Calculated properties

hydroxylated (101) face of α-cristobalite SiO$_2$ with 4.9 OH nm⁻² present as single silanols, loss peak (mostly the O-H stretch of weakly hydrogen-bonded OH bonded to Si; the higher in wavenumber of 2 such) in the infrared difference spectrum (after less before, reacting groups only, field normal to the surface, 20 cm-1 line width) of the step Hf-O-H* + HfCl4 → Hf-O-HfCl3* + HCl (earlier: HfCl4 binds at O-H and loses Cl as HCl, then H2O replaces the grafted group's Cl with OH, releasing HCl (three times)), 1.6 nm² per periodic cell / r²SCAN+rVV10 (remark: such values missed their lab check in r2SCAN+rVV10; the product may have lower forms) / harmonic wavenumber: 3750 cm-1
3C-SiC (space group F-43m) with 1.56% of the C atoms replaced by N (7.6×10²⁰ cm⁻³), regular array of uncharged dopant atoms, r2SCAN-optimized cell of the undoped host, site point group -43m / r2SCAN (remark: not checked against measurements) / mean nearest-neighbor distance of N: 1.915 Å / displacement of N from the lattice site: 0.00 Å / mean nearest-neighbor distance of the replaced atom in the undoped host: 1.887 Å
Nb$_2$C (Pnma), r2SCAN-relaxed structure, b < c < a / r²SCAN + SOC / ballistic conductance per area (across the (111) plane): 0.180 ×10¹⁵ S/m²
Al(CH$_3$CH(CH$_2$)CH$_3$)Br* decomposition to AlBr* and CH$_3$CH(CH$_2$)CH$_3$* on the Al termination of Al$_3$Ti(110) / rev-vdW-DF2 (remark: this method missed its lab check; the top lies below the separated reactants or products) / activation barrier from the adsorbed reactant: 0.43 eV
2H-MoSe2 (P63/mmc) with As on 2.08% of the Se sites (6.7×10²⁰ cm⁻³), bulk layered crystal, periodic array of neutral dopants, at the undoped r2SCAN+rVV10 lattice, no spin-orbit coupling / TASK on r²SCAN+rVV10 geometries (remark: the same calculation in HSE06 missed its lab check) / optical effective mass (undoped host with as many holes in rigid bands): 0.949 m_e / unscreened plasma energy (undoped host with as many holes in rigid bands): 0.989 eV
clean copper (111) surface, reaction Ru(tmm)(CO)3 → Ru(tmm)(CO)2* + CO* (Ru(tmm)(CO)3 = tricarbonyl(trimethylenemethane)ruthenium) at a full inhibitor layer of acetylacetone (enol) (bound by Hacac → C5H7O2* + ½ H2; 2.7 per nm²), less one molecule per cell,, 10 Pa gas pressure, 1.48 nm² cell / transition-state theory on r²SCAN+rVV10 (remark: not checked against measurements; an unconfirmed saddle; the inhibitors move aside, over an unknown barrier; with estimated vibrations) / Arrhenius activation energy of the reaction from the adsorbed state (250 °C): 0.52 eV / log10 of the prefactor of the reaction from the adsorbed state in s⁻¹ (250 °C): 13.1 / log10 of the rate constant of the reaction from the adsorbed state in s⁻¹ (250 °C): 8.1 / log10 of the reverse rate constant in s⁻¹ (250 °C): 4.6 / log10 of the forward rate per site in s⁻¹, ignoring the reverse reaction (250 °C): 4.2
F interstitial at the coincidence-lattice interface between tetragonal MoSi$_2$(110) and Si-terminated 3C-SiC(111), ground-state interstitial site, one solute per 0.71 nm² of interface, 4:9 surface-cell match, rotation angle 0.1°, SiC under -2% and -2.3% in-plane strain / r2SCAN (remark: not checked against measurements; an idealized interface, with no sites tried inside the SiC) / segregation energy from an interstitial site in bulk MoSi2 (negative if bound): -4.80 eV
second intermediate in the aqueous cleavage of the Si-O bond of Si(OH)3-OSn(OH)3 (a cluster model of a silicate of Sn) by H3PO4, 3 further explicit waters, etchant at 1 mol/L, associative path; at this point: adduct / ωB97M-V/SMD//B3LYP-D4 / Si-O Wiberg bond order (bond to the leaving group): 0.72 / intrinsic atomic orbital charge on the central Si: 1.86 e / intrinsic atomic orbital charge on the leaving O: -1.02 e
two-atom system of uncharged Ar and Hf in free space, lowest-energy state found, zero impact parameter, as a function of c.m. collision energy / scalar-relativistic Hartree-Fock (remark: not checked against measurements; lacks spin-orbit coupling, which matters here) / distance of closest approach (at 1 eV): 2.577 Å / distance of closest approach (at 3 eV): 2.126 Å / distance of closest approach (at 10 eV): 1.752 Å / distance of closest approach (at 30 eV): 1.433 Å / distance of closest approach (at 100 eV): 1.098 Å
gas-phase abstraction reaction of MoOCl$_3$ with CH$_3$ to give MoOCl$_2$ and CH$_3$Cl / transition-state theory with Eckart tunneling on r²SCAN-D4//ωB97X-D3(BJ) (remark: not checked against measurements) / log10 of the rate constant in cm³ molecule⁻¹ s⁻¹ (100 °C, high-pressure limit): -15.4 / log10 of the rate constant in cm³ molecule⁻¹ s⁻¹ (200 °C, high-pressure limit): -14.9 / log10 of the rate constant in cm³ molecule⁻¹ s⁻¹ (300 °C, high-pressure limit): -14.6 / log10 of the rate constant in cm³ molecule⁻¹ s⁻¹ (400 °C, high-pressure limit): -14.3
the gas-phase reaction SbH2(NEtMe) → SbH3 + MeN=CHMe / ωB97M(2)//PBE0-D3(BJ) (remark: not checked against measurements) / reaction enthalpy at 298 K: 54.4 kJ/mol
Si(001) surface covered with SiO$_2$, Si dangling bond (backed by three Si, a model of the Pb1 centre) near the interface, 0.6 Å into the Si from interface 2, total charge 0, reaction: Si-H + HF → Si-F + H2 / HISS (remark: one path at one site in one model; not checked against measurements) / forward barrier: 1.76 eV
amorphous In-Ga-Zn oxide (In:Ga:Zn = 1:3:2), Ga atom (neighbours O at 1.82, 1.86 and 1.93 Å; H at 1.55 Å; nearest metal Ga at 3.20 Å; 1.55 Å from the defect) at an O vacancy holding one H (charge -1; as H on metal; the missing O was bonded to 2 Ga and 1 Zn; nearest metals Zn at 1.2 Å, Ga at 1.8 Å, Ga at 2.2 Å, Zn at 3.1 Å and Zn at 3.6 Å) / r2SCAN (remark: such values missed their lab check; a learned potential made the glass; metals trap two of the electrons, and in HSE06 such forms are almost never as stable as charge +1; includes a lasting rearrangement of the glass; the sign means little, as η is near 1) / quadrupole coupling C_Q of ⁷¹Ga: -28.8 MHz / field-gradient asymmetry η: 0.89
monoclinic (P21/c) ZrO2 with La on 6.25% of the cation sites and compensating vacancies on 1.56% of the O sites, clamped to the polar phase's (111) plane at +3% biaxial strain, in its own lowest orientation, one quasi-random Zr30La2O63 cell / LDA (remark: not checked against measurements) / mean static permittivity (at fixed strain): 21.7 / static permittivity normal to the film (at fixed strain, with its long axis at about 55° to the film's normal, its twofold axis at about 55° to the film's normal and the normal within its obtuse angle): 21.5 / mean optical permittivity: 5.40 / lowest principal static permittivity (at fixed strain): 18.3 / middle principal static permittivity (at fixed strain): 22.3 / highest principal static permittivity (at fixed strain): 24.4
RuAl(110) surface carrying 12.0 adsorbed chlorine atoms per nm², with no adsorbates beforehand, 1.00 nm² slab cell / r²SCAN+rVV10 (remark: a rebuilt layer, which a real surface needn't reach; r2SCAN+rVV10's magnetism here may be an artefact) / mean Bader charge before the modification (surface Al bonded to 1 Cl of the added atoms): 1.72 e / mean Bader charge after the modification (surface Al bonded to 1 Cl of the added atoms): 2.11 e / mean length of the intact back bonds to Ru before the modification (surface Al bonded to 1 Cl of the added atoms): 2.573 Å / mean length of the intact back bonds to Ru after the modification (surface Al bonded to 1 Cl of the added atoms): 2.558 Å
amorphous phase of In-Ga-Zn-O with 2:1:3 cation stoichiometry, In atom (bonded to 5 O; to 6 O without the defect; 3.70 Å from the defect) at interstitial H (charge +1; as a hydroxyl; nearest metals Zn at 2.3 Å, Zn at 2.4 Å, Ga at 2.5 Å, In at 2.9 Å and In at 2.9 Å) / LAK on r²SCAN geometries (remark: such values missed their lab check, which had only other elements; a learned potential made the glass) / quadrupole coupling C_Q of ¹¹⁵In: 230 MHz
the gas-phase reaction InMe2(NSi2H6) → InMe2 + NSi2H6, NSi2H6: disilylamido / r²SCAN-D4//PBE0-D3(BJ) (remark: not checked against measurements) / bond dissociation enthalpy at 298 K: 334.5 kJ/mol
cyclo[CH$_2$CH$_2$CH$_2$CHCH]* → cyclo[CH$_2$CH$_2$CHCHCH]* + H* on Ru/Si-terminated CsCl-type RuSi(110) / RPBE//rev-vdW-DF2 (remark: not checked against measurements) / reaction energy (each species adsorbed separately): 0.58 eV
gas-phase EI fragmentation WF$_5$ + e⁻ → [WF$_4$]⁺ + F + 2e⁻ / r²SCAN-D4//ωB97X-D3(BJ) (remark: not checked against measurements) / thermochemical threshold energy at 0 K: 13.57 eV
a free-standing (010) film of 6 cation layers cut from monoclinic (P21/c) Hf0.5Zr0.5O2, Hf and Zr in alternate planes, with 1 HF taken up on each face per 27 Å² cell / LDA on r²SCAN+rVV10 geometries (remark: not checked against measurements) / surface energy (mean of both faces, relative to the crystal and free HF at 0 K): 0.32 J/m2 / energy relative to the bulk monoclinic (P21/c) phase and free HF at 0 K: 88.3 meV per cation / energy change from the bare film (per HF taken up, negative if favorable): -2.201 eV
isolated Ru adatom on TiN(111) with O adsorbed at full coverage on the would-be N sites of the next layer / rev-vdW-DF2 (remark: the same calculation in r2SCAN+rVV10 missed its lab check on metal adatoms; an idealized termination) / adsorption energy from the free atom (negative if bound): -3.217 eV
a-Al$_2$O$_3$ with a surface OH coverage of 7.2 per nm², MoO2Br2 adsorbed on a full inhibitor layer of acetylacetone (enol) (bound by Hacac + OH* → C5H7O2* + H2O; 3.6 per nm²), less one molecule per cell,, 10 Pa gas pressure, 1.11 nm² cell / transition-state theory on rev-vdW-DF2//r²SCAN+rVV10 (remark: not checked against measurements; one patch of a glass that a learned potential made; the slab has a lower form; with estimated vibrations) / log10 of the equilibrium fractional coverage by the intact molecule, ignoring reactions (400 °C): -8.2
clean ruthenium (0001) surface, reaction Ru(PhEt)(Et-chd) → Ru(PhEt)* + Et-chd* (Ru(PhEt)(Et-chd) = (1-ethyl-1,4-cyclohexadiene)(ethylbenzene)ruthenium) at a full inhibitor layer of acetic acid (bound by AcOH → C2H3O2* + ½ H2; 7.6 per nm²), less one molecule per cell,, in-plane cell area 1.57 nm² / optB88-vdW//r²SCAN+rVV10 (remark: not checked against measurements; a surface atom is drawn up, over an unknown barrier; from a constrained structure, not a true saddle; its electronic state is in doubt) / transition-state energy (relative to the separated reactants): 6.53 eV / activation barrier (from the adsorbed state): 7.33 eV / shift of the transition-state energy by the inhibitor (inhibited less uninhibited surface, each at its best site): 8.35 eV
the gas-phase dissociative electron attachment e⁻ + V(vinyl)Cl3 → V(vinyl)Cl2⁻ (rearranged) + Cl / PBE0-D3(BJ)//ωB97X-D3(BJ) (remark: not checked against measurements) / thermochemical threshold energy at 0 K: 1.05 eV
amorphous phase of In-Ga-Zn-O with 2:1:1 cation stoichiometry, 10 O atoms (those within 4 Å of the defect) at an O vacancy (charge +2; the missing O was bonded to 1 In and 2 Ga; nearest metals Ga at 2.3 Å, In at 2.5 Å, Ga at 2.6 Å, In at 3.1 Å and In at 3.6 Å) / r2SCAN (remark: not checked against measurements; a learned potential made the glass; without the cell's charged background, about 0.2 eV higher per unit of positive charge) / mean initial-state O 1s binding-energy shift (relative to the same atoms without the defect): -0.26 eV
ZnGaInO$_4$ (P2/m), (V$_{Zn}$ + W$_{In}$) complex, cation-ordered supercell, global-minimum configuration found per charge state / HSE06 (remark: not checked against measurements) / relaxation volume (charge +1, Fermi level at the valence band top): -2.3 Å³ / relaxation volume (charge +1, Fermi level at the conduction band bottom): 1.4 Å³ / slope of the formation energy with tensile biaxial strain in the (001) plane (charge +1, Fermi level at the valence band top): 103 meV/% / slope of the formation energy with tensile strain under uniaxial stress along [100] (charge +1, Fermi level at the valence band top): -12 meV/%
a free-standing (110) film of 7 cation layers cut from cubic (Fm-3m) ZrO2, bare, held to its symmetry / one-shot HSE06 on r²SCAN+rVV10 orbitals and geometries (remark: this method missed its lab check; keeps its phase only while its symmetry is held; the k-mesh can miss a band edge) / ionisation energy (from the bulk band edge, mean of both faces): 6.31 eV
In-Zn-O in the amorphous phase (In:Zn at. ratio 5:1), In atom (bonded to 5 O; 3.87 Å from the defect) at interstitial H (charge +1; as a hydroxyl; nearest metals Zn at 2.6 Å, In at 2.7 Å, Zn at 2.8 Å, In at 2.9 Å and In at 3.2 Å) / LAK on r²SCAN geometries (remark: such values missed their lab check, which had only other elements; a learned potential made the glass) / quadrupole coupling C_Q of ¹¹⁵In: -142 MHz
wurtzite GaN (P63mc), Sb on Ga's site, net spin 1 μB at charge +1 and 0 μB at charge 0 / HSE06 (remark: one vibration describes it poorly; such values missed their lab check) / Huang Rhys factor (charge +1, from the geometry of charge 0): 39 / effective phonon energy (charge +1, along the +1/0 configuration coordinate): 33 meV / Huang Rhys factor (charge 0, from the geometry of charge +1): 19 / effective phonon energy (charge 0, along the +1/0 configuration coordinate): 31 meV / emission width at 0 K (hole capture at charge 0): 0.47 eV
ligand dissociation step AlH(Me-amd)(ad) → AlH(ad) + Me-amd(ad) on the Al/Ni-terminated (110) face of NiAl, Me-amd: N,N'-dimethylacetamidinate / harmonic transition-state theory on r²SCAN+rVV10//rev-vdW-DF2 (remark: the same calculation in rev-vdW-DF2 missed its lab check on barriers; the saddle has no imaginary mode on a rigid slab) / log10 of the forward rate constant in s⁻¹ (200 °C): -5.4 / log10 of the forward rate constant in s⁻¹ (300 °C): -2.8 / log10 of the forward rate constant in s⁻¹ (400 °C): -0.9 / log10 of the backward rate constant in s⁻¹ (300 °C, per site at unit coverages): 5.6
adsorbate-free W(110), surface W atom (bonded to 10 W, and to Cl of the adsorbate; level with the adsorbate-free surface's top heavy atom; one of 9 alike) beside the adsorbed product of the step MoCl5 → MoCl4* + Cl*, coverage = 0.88/nm2 / r²SCAN ΔSCF on r²SCAN+rVV10 geometries (remark: its lab check passed, but had no case like this; the product may have lower forms) / core-level W 4f7/2 binding energy (from the Fermi level, calibrated to one measured line): 31.20 eV / core-level W 4f7/2 binding-energy shift (relative to the substrate's own line): -0.19 eV / initial-state part of the W 4f7/2 shift (relative to the substrate's own line): 0.02 eV / final-state (screening) part of the W 4f7/2 shift (relative to the substrate's own line): -0.21 eV
clean molybdenum (110) surface, reaction Hf(NMe2)4 → C8H23HfN4* + H* (by C-H scission; Hf(NMe2)4 = tetrakis(dimethylamido)hafnium) at a full inhibitor layer of butylphosphonic acid (bound by BuPO3H2 → PC4H10O3* + ½ H2; 5.9 per nm²), less one molecule per cell,, 10 Pa gas pressure, 1.54 nm² cell / transition-state theory on rev-vdW-DF2//r²SCAN+rVV10 (remark: not checked against measurements; a structure isn't fully relaxed; from a constrained structure, not a true saddle; the inhibitors move aside, over an unknown barrier; the reference layer relaxed to a lower form; with estimated vibrations) / log10 of the rate constant of the reaction from the adsorbed state in s⁻¹ (250 °C): -61.7